Computed values

trigonal HgCdTe2 (space group #156), +1.5% biaxial strain in the (0001) plane | PET-MAD-S 1.6+D3(BJ) (machine-learned potential) | average volume per atom 35.4 Å3/atom
orthorhombic GeSiO4 (space group #65), +3% uniaxial strain along [010] | DFT-PBE | E_strain 9.436 meV/atom | uniaxial stress (+ tensile, − compressive) 11.18 GPa